{"compound": "film of cubic TaC(100) on trigonal MgCl₂(0001)", "method": "r²SCAN+rVV10 with HSE06 band edges", "remark": "this method failed a lab check: a barrier's change between two metals on one substrate", "n-SBH [eV]": 1.06, "p-SBH [eV]": 5.94}
{"compound": "Ir(110)–monolayer MoSSe (Se side down) interface", "method": "r²SCAN+rVV10 with HSE06 band edges", "remark": "this method failed a lab check: a barrier's change between two contacts, against spectra", "n-SBH [eV]": 0.969, "p-SBH [eV]": 0.978}
{"compound": "film of tetragonal MoSi₂(001) on anti-Ruddlesden-Popper Ca₄P₂O(001)", "method": "r²SCAN+rVV10 with HSE06 band edges", "remark": "this method failed a lab check: a barrier's change between two metals on one substrate", "n-SBH [eV]": 0.35, "p-SBH [eV]": 1.68}
{"compound": "film of bcc W(100) on trigonal Te(101̄0)", "method": "r²SCAN+rVV10 with HSE06 band edges", "remark": "this method failed a lab check: a barrier's change between two metals on one substrate", "n-SBH [eV]": 0.31, "p-SBH [eV]": 0.10}
{"compound": "Mo₃Si contact on Si(110), with B segregation", "method": "r²SCAN with HSE06 band edges", "remark": "this method failed its lab check", "n-SBH [eV]": 0.53, "p-SBH [eV]": 0.59}
{"compound": "film of bcc Mo(111) on trigonal Se(101̄0)", "method": "r²SCAN+rVV10 with HSE06 band edges", "remark": "this method failed a lab check: a barrier's change between two metals on one substrate", "n-SBH [eV]": 1.21, "p-SBH [eV]": 0.37}
{"compound": "film of orthorhombic PtGe₂(010) on tetragonal BaSrTi₂O₆(110) [perovskite (100)]", "method": "r²SCAN+rVV10 with HSE06 band edges", "remark": "this method failed a lab check: a barrier's change between two metals on one substrate", "n-SBH [eV]": 0.13, "p-SBH [eV]": 3.17}
{"compound": "Ta₂Si contact on Si(111), with Ir segregation", "method": "r²SCAN with HSE06 band edges", "remark": "this method failed its lab check", "n-SBH [eV]": 0.71, "p-SBH [eV]": 0.41}
{"compound": "Tm contact on 4H-SiC(0001)", "method": "r²SCAN with HSE06 band edges", "remark": "this method failed its lab check; 4f levels left out", "n-SBH [eV]": 1.34, "p-SBH [eV]": 1.79}
{"compound": "ScSi contact on Si(110), with S segregation", "method": "r²SCAN with HSE06 band edges", "remark": "this method failed its lab check", "n-SBH [eV]": 0.36, "p-SBH [eV]": 0.76}
{"compound": "YRh contact on SiGe(110)", "method": "r²SCAN with HSE06 band edges", "remark": "this method failed its lab check", "n-SBH [eV]": 0.61, "p-SBH [eV]": 0.43}
{"compound": "amorphous Pr0.7Ga0.3O1.5 on GaN", "method": "r²SCAN with hybrid band edges", "remark": "a learned potential made the glass; this method failed a lab check: barrier for electrons; 4f levels left out", "conduction band offset (insulator relative to the semiconductor) [eV]": 1.37}